## monoclinic ReLi5O6 (C2/m, No. 12)
r²SCAN results
electron density of states mass: 2.9 m_e
effective density of conduction states at 300 K: 1.2e+20 per cm³
distance to the next conduction band: 0.25 eV
hole mass: 2.8 m_e
hole density of states mass: 7.9 m_e
effective density of valence states at 300 K: 5.5e+20 per cm³

## trigonal PuLi3As2 (P-3m1, No. 164)
r²SCAN results
net moment: 0.83 μB/atom

## triclinic C16H16BrNO2 (P-1, No. 2)
r2SCAN+rVV10 shifted to the HSE06 gap results
onset of direct absorption at 1 per μm: 4.32 eV
calculated onset above band gap: 0.16 eV
onset of direct absorption at 10 per μm: 4.42 eV
direct absorption at 589 nm: 0.00 per μm
efficiency of an ideal solar cell 0.5 μm thick by direct absorption: 0.0 %

## monoclinic SrLiKBr4 (P2_1/m, No. 11)
r2SCAN+rVV10 results
energy of formation: -2.07 eV/atom

## orthorhombic ScBeTlS3 (Cmcm, No. 63)
r²SCAN results
volume: 21.6 Å³/atom

## monoclinic RhAgSe4 (P2/m, No. 10)
r²SCAN results
calculated band gap: 0.00 eV

## orthorhombic PdDy2Ge6 (Cmce, No. 64)
r²SCAN results
nearest neighbours (Ge–Ge): 2.45 Å
nearest neighbours (Pd–Ge): 2.45 Å
nearest neighbours (Dy–Ge): 2.96 Å

## tetragonal Ga2Zn2Y (I4/mmm, No. 139)
r²SCAN results
bulk modulus: 88 GPa

## orthorhombic Co3YLa (Cmcm, No. 63)
r²SCAN results
mean Bader charge (La): 1.39 e
mean Bader charge (Y): 1.47 e
mean Bader charge (Co): -0.96 e

## monoclinic C8H6Cd2I4N4 (P2_1/c, No. 14)
r2SCAN+rVV10 results
nearest neighbours (C–H): 1.08 Å
nearest neighbours (C–N): 1.32 Å
nearest neighbours (C–C): 1.38 Å
nearest neighbours (Cd–N): 2.47 Å
nearest neighbours (H–I): 2.88 Å
nearest neighbours (Cd–I): 2.91 Å

## tetragonal Sn2PtPdSr (P4/nmm, No. 129)
r²SCAN results
electrons per atom (filled shells, Pd 4d): 9.4
band centre from the Fermi level (filled shells, Pd 4d): -3.33 eV
electrons per atom (filled shells, Pt 5d): 9.2
band centre from the Fermi level (filled shells, Pt 5d): -3.30 eV
electrons per atom (filled shells, Sn 5s): 1.5
band centre from the Fermi level (filled shells, Sn 5s): -7.60 eV

## tetragonal Sn8Ba13Si6As22 (I-42m, No. 121)
HSE results
calculated least direct gap: 1.27 eV
calculated band gap with spin-orbit coupling: 1.15 eV
calculated least direct gap with spin-orbit coupling: 1.23 eV

## tetragonal InAu2AgSr (I-4m2, No. 119)
r²SCAN results
mean Bader basin volume (Sr): 19.5 Å³
mean Bader basin volume (Ag): 21.4 Å³
mean Bader basin volume (Au): 28.0 Å³
mean Bader basin volume (In): 21.6 Å³

## tetragonal PbCa4Po5 (I4/mmm, No. 139)
r2SCAN+rVV10 shifted to the HSE06 gap results
calculated onset above band gap: 0.01 eV
onset of direct absorption at 10 per μm: 1.76 eV
direct absorption at 589 nm: 47 per μm
efficiency of an ideal solar cell 0.5 μm thick by direct absorption: 32.0 %

## triclinic C20H15OPS2 (P-1, No. 2)
r2SCAN+rVV10 results
electrons per atom (filled shells, C 2p): 2.9
band centre from the valence band top (filled shells, C 2p): -5.18 eV
electrons per atom (filled shells, H 1s): 0.7
band centre from the valence band top (filled shells, H 1s): -6.50 eV
electrons per atom (filled shells, P 3p): 1.8
band centre from the valence band top (filled shells, P 3p): -6.34 eV

## Ti2Ta2Mo3 (C2/m)
r²SCAN results
states at the Fermi level per eV per atom of its element (Ti 3d): 1.33
states at the Fermi level per eV per atom of its element (Ta 5d): 0.71
states at the Fermi level per eV per atom of its element (Mo 4d): 0.74

## cubic Pt3Li2B (P4_332, No. 212)
r²SCAN results
density: 13 g/cm³

## orthorhombic Ga4Pd11Mg9 (Cmmm, No. 65)
r²SCAN results
field gradient Vzz (Ga): 2.54 ×10²¹ V/m²
field gradient's asymmetry (Ga): 0.79
quadrupole coupling size (Ga): 10.5 MHz
highest NQR line (Ga): 5.77 MHz

## cubic Zn4Ni4Sr3 (I-43m, No. 217)
r²SCAN results
field gradient Vzz (Sr): -9.20 ×10²¹ V/m²
field gradient's asymmetry (Sr): 0.00
quadrupole coupling size (Sr): 67.8 MHz
highest NQR line (Sr): 11.3 MHz
field gradient Vzz (Ni): -1.21 ×10²¹ V/m²
field gradient's asymmetry (Ni): 0.00

## tetragonal GaZr2Y2Sb (I4mm, No. 107)
r²SCAN results
magnetisation: 0.21 T
spin polarisation at Fermi level: -1 %

## tetragonal ZnNaPO4 (I-4, No. 82)
r2SCAN shifted to the HSE06 gap results
onset of direct absorption at 1 per μm: 6.64 eV
calculated onset above band gap: 0.64 eV
onset of direct absorption at 10 per μm: 7.43 eV
direct absorption at 589 nm: 0.00 per μm
efficiency of an ideal solar cell 0.5 μm thick by direct absorption: 0.0 %

## orthorhombic Hf2FeSrN4 (Cmcm, No. 63)
r²SCAN results
volume: 12.8 Å³/atom

## orthorhombic Sn4PtIrSr2 (Amm2, No. 38)
r²SCAN results
mean interband ε2 from 800 to 2500 nm: 23

## trigonal AlInPbCl6 (P312, No. 149)
r2SCAN+rVV10 results
energy of formation: -1.47 eV/atom